{"compound": "amorphous SiO2 surface bearing 4.1 OH groups per nm²", "system": "reaction O-Si(nPr)(OMe)2* + H2O → O-Si(nPr)(OH)(OMe)* + MeOH (co-reactant's ligand exchange; following O-H* + Si(nPr)(OMe)3 → O-Si(nPr)(OMe)2* + MeOH; the grafted Si is bonded to one O of the surface), 1.45 nm² supercell", "method": "transition-state theory on r2SCAN+rVV10", "remark": "this method missed its lab check on barriers; one patch of a glass that a learned potential made", "log10 of the rate of crossing the barrier in s⁻¹ (from the gas at 1 Torr, per free site, 100 °C)": -6.5, "log10 of the rate of crossing the barrier in s⁻¹ (from the gas at 1 Torr, per free site, 200 °C)": -4.9, "log10 of the rate of crossing the barrier in s⁻¹ (from the gas at 1 Torr, per free site, 300 °C)": -3.8, "log10 of the rate of crossing the barrier in s⁻¹ (from the gas at 1 Torr, per free site, 400 °C)": -3.1, "log10 of the rate constant of crossing the barrier in s⁻¹ (from the adsorbed state, 100 °C)": -0.4, "log10 of the rate constant of crossing the barrier in s⁻¹ (from the adsorbed state, 200 °C)": 2.2}
{"compound": "aminated monoclinic HfO2(001) with bridging NH2 and OH densities of 3.8 and 3.8 nm⁻²", "system": "etch step *Hf + *OH + HCl(g) → *Hf-Cl + H2O(g) (HCl turning OH into H2O), 1.06 nm² supercell", "method": "transition-state theory on r2SCAN+rVV10", "remark": "not checked against measurements; the products lie above the transition state; the surface is metastable, as it has a lower form", "log10 of the rate of crossing the barrier in s⁻¹ (from the gas at 1 Torr, per free site, 250 °C)": 4.8, "log10 of the rate of crossing the barrier in s⁻¹ (from the gas at 1 Torr, per free site, 600 °C)": 4.0, "log10 of the rate constant of crossing the barrier in s⁻¹ (from the adsorbed state, 25 °C)": 11.5, "log10 of the rate constant of crossing the barrier in s⁻¹ (from the adsorbed state, 250 °C)": 11.7, "log10 of the rate constant of crossing the barrier in s⁻¹ (from the adsorbed state, 600 °C)": 11.7}
{"compound": "otherwise H-saturated Si(001)(2×1) containing rebonded SB steps", "system": "reaction B(CH3)3(g) → B(CH3)2* + CH3* (dissociative adsorption) at two neighbouring rebonded atoms at a step's foot (bare Si and bare Si), 4.73 nm² supercell", "method": "transition-state theory on HSE06-D3(BJ)//r2SCAN+rVV10", "remark": "r2SCAN+rVV10 missed its lab check on barriers", "log10 of the rate of crossing the barrier in s⁻¹ (from the gas at 1 Torr, per free site, 400 °C)": 3.3, "log10 of the rate of crossing the barrier in s⁻¹ (from the gas at 1 Torr, per free site, 600 °C)": 2.6, "log10 of the rate of crossing the barrier in s⁻¹ (from the gas at 1 Torr, per free site, 800 °C)": 2.2, "log10 of the rate of crossing the barrier in s⁻¹ (from the gas at 1 Torr, per free site, 1000 °C)": 1.9, "log10 of the rate constant of crossing the barrier in s⁻¹ (from the adsorbed state, 400 °C)": 11.1, "log10 of the rate constant of crossing the barrier in s⁻¹ (from the adsorbed state, 600 °C)": 11.4}
{"compound": "clean (010) facet of α-MoO3", "system": "ligand transfer O* + SiF4 → O-SiF3* + F*, which hands F to a top Mo atom (originally bonded to 6 O), 1.29 nm² supercell", "method": "transition-state theory on r2SCAN+rVV10", "remark": "not checked against measurements; a lower path may exist; the slab may be too thin", "log10 of the rate of crossing the barrier in s⁻¹ (from the gas at 1 Torr, per free site, 150 °C)": -10.6, "log10 of the rate of crossing the barrier in s⁻¹ (from the gas at 1 Torr, per free site, 250 °C)": -8.4, "log10 of the rate of crossing the barrier in s⁻¹ (from the gas at 1 Torr, per free site, 350 °C)": -6.9, "log10 of the rate constant of crossing the barrier in s⁻¹ (from the adsorbed state, 150 °C)": -3.4, "log10 of the rate constant of crossing the barrier in s⁻¹ (from the adsorbed state, 250 °C)": -0.7, "log10 of the rate constant of crossing the barrier in s⁻¹ (from the adsorbed state, 350 °C)": 1.2}
{"compound": "germanium (100) surface in the 2×1 reconstruction with one hydrogen atom at each end of every dimer", "system": "etch step (*Ge)2(*GeH)GeH + HF(g) → (*Ge)2GeHF + *GeH2 (HF breaking the Ge-Ge dimer bond), cell area 1.28 nm²", "method": "transition-state theory on HSE06-D3(BJ)//r2SCAN+rVV10 with a ωB97M-V cluster correction", "remark": "r2SCAN+rVV10 missed its lab check on barriers", "log10 of the rate of crossing the barrier in s⁻¹ (from the gas at 1 Torr, per free site, 25 °C)": -19.7, "log10 of the rate of crossing the barrier in s⁻¹ (from the gas at 1 Torr, per free site, 250 °C)": -9.7, "log10 of the rate of crossing the barrier in s⁻¹ (from the gas at 1 Torr, per free site, 600 °C)": -4.3, "log10 of the rate constant of crossing the barrier in s⁻¹ (from the adsorbed state, 25 °C)": -13.0}
{"compound": "bare Co(0001)", "system": "etch step CHF3(g) → CHF2 (on 2 Co) + F (on 3 Co) (CHF3 breaking its C-F bond), 0.84 nm² cell", "method": "transition-state theory on RPBE//r2SCAN+rVV10", "remark": "not checked against measurements", "log10 of the rate of crossing the barrier in s⁻¹ (from the gas at 1 Torr, per free site, 25 °C)": -26.6, "log10 of the rate of crossing the barrier in s⁻¹ (from the gas at 1 Torr, per free site, 250 °C)": -13.7, "log10 of the rate of crossing the barrier in s⁻¹ (from the gas at 1 Torr, per free site, 600 °C)": -6.6}
{"compound": "clean Si(001)-(2×1) with one Ge atom in the nearest equivalent top-layer site not bonded to the reaction site", "system": "reaction Si2H6(g) → Si2H5* + H* (dissociative adsorption) at the two atoms of one dimer (bare Si and bare Si), 2.36 nm² supercell", "method": "transition-state theory on rev-vdW-DF2//r2SCAN+rVV10", "remark": "r2SCAN+rVV10 missed its lab check on barriers", "log10 of the rate of crossing the barrier in s⁻¹ (from the gas at 1 Torr, per free site, 400 °C)": 3.1, "log10 of the rate of crossing the barrier in s⁻¹ (from the gas at 1 Torr, per free site, 600 °C)": 2.7, "log10 of the rate of crossing the barrier in s⁻¹ (from the gas at 1 Torr, per free site, 800 °C)": 2.5, "log10 of the rate of crossing the barrier in s⁻¹ (from the gas at 1 Torr, per free site, 1000 °C)": 2.4, "log10 of the rate constant of crossing the barrier in s⁻¹ (from the adsorbed state, 400 °C)": 9.6, "log10 of the rate constant of crossing the barrier in s⁻¹ (from the adsorbed state, 600 °C)": 10.0}
{"compound": "4H-SiC(000-1) that is otherwise covered with H", "system": "reaction H(g) + CH3* → CH2* + H2(g) (abstraction by a radical) at a surface C atom, neighbouring C capped by H, 0.98 nm² simulation cell", "method": "transition-state theory on r2SCAN+rVV10", "remark": "this method missed its lab check on barriers", "log10 of the rate of crossing the barrier in s⁻¹ (from the gas at 1 Torr, per free site, 1100 °C)": 5.4}
{"compound": "InN(0001) with H background coverage around the reaction site", "system": "reaction NH3(g) + CH3* → NH2* + CH4(g) (exchange with a surface group; the molecule's H atom bonds to the surface group's C atom, and the rest of the molecule stays on the surface) at a surface In atom, θ_H = 0.75 ML, neighbouring In site occupied by H, cell area 1.30 nm²", "method": "transition-state theory on ωB97M-V//r2SCAN+rVV10", "remark": "not checked against measurements", "log10 of the rate of crossing the barrier in s⁻¹ (from the gas at 1 Torr, per free site, 550 °C)": 2.5, "log10 of the rate of crossing the barrier in s⁻¹ (from the gas at 1 Torr, per free site, 700 °C)": 2.5, "log10 of the rate constant of crossing the barrier in s⁻¹ (from the adsorbed state, 400 °C)": 1.5, "log10 of the rate constant of crossing the barrier in s⁻¹ (from the adsorbed state, 550 °C)": 3.5, "log10 of the rate constant of crossing the barrier in s⁻¹ (from the adsorbed state, 700 °C)": 4.9}
{"compound": "clean Ga-adatom GaN(0001)-(2×2) surface", "system": "reaction NH3(g) → NH2* + H* (dissociative adsorption; NH2 goes to the Ga rest atom and H to the Ga adatom) at an adatom and the nearest rest atom (bare Ga and bare Ga), 1.05 nm² supercell", "method": "transition-state theory on HSE06-D3(BJ)//r2SCAN+rVV10", "remark": "r2SCAN+rVV10 missed its lab check on barriers", "log10 of the rate of crossing the barrier in s⁻¹ (from the gas at 1 Torr, per free site, 900 °C)": 4.9, "log10 of the rate of crossing the barrier in s⁻¹ (from the gas at 1 Torr, per free site, 1100 °C)": 4.6, "log10 of the rate constant of crossing the barrier in s⁻¹ (from the adsorbed state, 700 °C)": 6.7, "log10 of the rate constant of crossing the barrier in s⁻¹ (from the adsorbed state, 900 °C)": 7.8, "log10 of the rate constant of crossing the barrier in s⁻¹ (from the adsorbed state, 1100 °C)": 8.5}
{"compound": "bare rutile TiO2(110)", "system": "etch step CH3F(g) → CH3 (on 1 O) + F (on 1 Ti) (CH3F breaking its C-F bond), 1.15 nm² cell", "method": "transition-state theory on ωB97M-V//r2SCAN+rVV10", "remark": "not checked against measurements; sensitive to the slab's thickness", "log10 of the rate of crossing the barrier in s⁻¹ (from the gas at 1 Torr, per free site, 250 °C)": -10.2, "log10 of the rate of crossing the barrier in s⁻¹ (from the gas at 1 Torr, per free site, 600 °C)": -5.3, "log10 of the rate constant of crossing the barrier in s⁻¹ (from the adsorbed state, 25 °C)": -20.4, "log10 of the rate constant of crossing the barrier in s⁻¹ (from the adsorbed state, 250 °C)": -6.6, "log10 of the rate constant of crossing the barrier in s⁻¹ (from the adsorbed state, 600 °C)": 0.8}
{"compound": "α-AlF3(01-12) at its fivefold-coordinated site", "system": "ligand transfer F* + SiCl4 → Cl* + SiFCl3, which hands Cl to a top Al atom (originally bonded to 5 F), 1.92 nm² supercell", "method": "transition-state theory on r2SCAN+rVV10", "remark": "this method missed its lab check on barriers; the products lie above the transition state", "log10 of the rate of crossing the barrier in s⁻¹ (from the gas at 1 Torr, per free site, 150 °C)": 4.5, "log10 of the rate of crossing the barrier in s⁻¹ (from the gas at 1 Torr, per free site, 250 °C)": 3.7, "log10 of the rate of crossing the barrier in s⁻¹ (from the gas at 1 Torr, per free site, 350 °C)": 3.2, "log10 of the rate constant of crossing the barrier in s⁻¹ (from the adsorbed state, 150 °C)": 8.6, "log10 of the rate constant of crossing the barrier in s⁻¹ (from the adsorbed state, 250 °C)": 9.2, "log10 of the rate constant of crossing the barrier in s⁻¹ (from the adsorbed state, 350 °C)": 9.6}
{"compound": "(2×1) oxygen-covered Mo(110) surface at half-monolayer coverage in threefold sites", "system": "reaction NH3 → NH2* + H* (dissociative adsorption), 1.12 nm² supercell", "method": "transition-state theory on rev-vdW-DF2//r2SCAN+rVV10", "remark": "r2SCAN+rVV10 missed its lab check on barriers", "log10 of the rate of crossing the barrier in s⁻¹ (from the gas at 1 Torr, per free site, 300 °C)": 3.5, "log10 of the rate of crossing the barrier in s⁻¹ (from the gas at 1 Torr, per free site, 400 °C)": 3.4, "log10 of the rate constant of crossing the barrier in s⁻¹ (from the adsorbed state, 100 °C)": 1.3, "log10 of the rate constant of crossing the barrier in s⁻¹ (from the adsorbed state, 200 °C)": 3.6, "log10 of the rate constant of crossing the barrier in s⁻¹ (from the adsorbed state, 300 °C)": 5.2, "log10 of the rate constant of crossing the barrier in s⁻¹ (from the adsorbed state, 400 °C)": 6.3}
{"compound": "clean TiC(100) surface", "system": "etch step NF3(g) → F (on 1 Ti) + NF2 (on 1 Ti) (NF3 breaking its N-F bond), 1.21 nm² supercell", "method": "transition-state theory on rev-vdW-DF2//r2SCAN+rVV10", "remark": "not checked against measurements; a structure isn't fully relaxed; the path was followed in a higher electronic state", "log10 of the rate of crossing the barrier in s⁻¹ (from the gas at 1 Torr, per free site, 250 °C)": 4.1, "log10 of the rate of crossing the barrier in s⁻¹ (from the gas at 1 Torr, per free site, 600 °C)": 3.8, "log10 of the rate constant of crossing the barrier in s⁻¹ (from the adsorbed state, 25 °C)": 11.6}
{"compound": "clean InP(110) surface", "system": "etch step NF3(g) → F (on 1 In) + NF2 (on 1 P) (NF3 breaking its N-F bond), 1.47 nm² supercell", "method": "transition-state theory on r2SCAN+rVV10", "remark": "not checked against measurements", "log10 of the rate of crossing the barrier in s⁻¹ (from the gas at 1 Torr, per free site, 25 °C)": 4.7, "log10 of the rate of crossing the barrier in s⁻¹ (from the gas at 1 Torr, per free site, 250 °C)": 3.7, "log10 of the rate of crossing the barrier in s⁻¹ (from the gas at 1 Torr, per free site, 600 °C)": 3.4, "log10 of the rate constant of crossing the barrier in s⁻¹ (from the adsorbed state, 25 °C)": 11.4, "log10 of the rate constant of crossing the barrier in s⁻¹ (from the adsorbed state, 250 °C)": 11.8, "log10 of the rate constant of crossing the barrier in s⁻¹ (from the adsorbed state, 600 °C)": 12.1}
{"compound": "hydroxylated wz-ZnO(0001) with 5.6 bridging OH per nm²", "system": "reaction O-ZnEt* + O3 → O-Zn(CH2CH2-OOOH)* (oxidant's insertion; following O-H* + ZnEt2 → O-ZnEt* + C2H6; the grafted Zn is bonded to one O and one OH of the surface), 1.08 nm² supercell", "method": "transition-state theory on HSE06-D3(BJ)//r2SCAN+rVV10", "remark": "not checked against measurements; a higher saddle may lie on the way; a spin crossing wasn't calculated; one determinant describes ozone poorly; the polar slab has an unscreened field", "log10 of the rate of crossing the barrier in s⁻¹ (from the gas at 1 Torr, per free site, 300 °C)": 4.6, "log10 of the rate of crossing the barrier in s⁻¹ (from the gas at 1 Torr, per free site, 400 °C)": 4.3}
{"compound": "clean amorphous InGaZnO4 surface", "system": "etch step CF3I(g) → CF3 (on 1 O) + I (on 2 Zn) (CF3I breaking its C-I bond), cell area 1.16 nm²", "method": "transition-state theory on r2SCAN+rVV10", "remark": "not checked against measurements; one patch of a glass that a learned potential made", "log10 of the rate of crossing the barrier in s⁻¹ (from the gas at 1 Torr, per free site, 250 °C)": -4.7, "log10 of the rate of crossing the barrier in s⁻¹ (from the gas at 1 Torr, per free site, 600 °C)": -2.1, "log10 of the rate constant of crossing the barrier in s⁻¹ (from the adsorbed state, 25 °C)": -14.8, "log10 of the rate constant of crossing the barrier in s⁻¹ (from the adsorbed state, 250 °C)": -3.0, "log10 of the rate constant of crossing the barrier in s⁻¹ (from the adsorbed state, 600 °C)": 3.3}
{"compound": "clean Si(001)-(2×1) with one P atom in the nearest equivalent top-layer site not bonded to the reaction site", "system": "reaction PH3(g) → PH2* + H* (dissociative adsorption) at the two atoms of one dimer (bare Si and bare Si), 2.36 nm² supercell", "method": "transition-state theory on HSE06-D3(BJ)//r2SCAN+rVV10", "remark": "r2SCAN+rVV10 missed its lab check on barriers", "log10 of the rate of crossing the barrier in s⁻¹ (from the gas at 1 Torr, per free site, 1000 °C)": 4.7}
{"compound": "β-Si3N4 (0001) surface with NH2 and NH densities of 6.0 and 6.0 nm⁻², respectively", "system": "reaction N-H* + ZnEt2 → N-ZnEt* + C2H6 (first ligand exchange), 1.50 nm² supercell", "method": "transition-state theory on rev-vdW-DF2//r2SCAN+rVV10", "remark": "r2SCAN+rVV10 missed its lab check on barriers", "log10 of the rate of crossing the barrier in s⁻¹ (from the gas at 1 Torr, per free site, 100 °C)": -8.7, "log10 of the rate of crossing the barrier in s⁻¹ (from the gas at 1 Torr, per free site, 200 °C)": -6.8, "log10 of the rate of crossing the barrier in s⁻¹ (from the gas at 1 Torr, per free site, 300 °C)": -5.5, "log10 of the rate of crossing the barrier in s⁻¹ (from the gas at 1 Torr, per free site, 400 °C)": -4.6, "log10 of the rate constant of crossing the barrier in s⁻¹ (from the adsorbed state, 100 °C)": -2.6, "log10 of the rate constant of crossing the barrier in s⁻¹ (from the adsorbed state, 200 °C)": 0.6}